DFT results

formula, case, method, remark, ¹⁷O QCC (C_Q) [MHz]
low-density a-InGaZnO₄ (ρ = 5.24 g/cm³), "O atom (bonded to 2 In and 1 Zn; 3.59 Å from the defect) at interstitial H (charge -1; as a hydroxyl; nearest metals In at 2.4 Å, In at 2.5 Å, Zn at 2.6 Å, Zn at 2.8 Å and Ga at 3.1 Å)", LAK on r2SCAN geometries, "such values missed their lab check; a learned potential made the glass; metals trap two of the electrons, and in HSE06 such forms are almost never as stable as charge +1; includes a lasting rearrangement of the glass", 5.65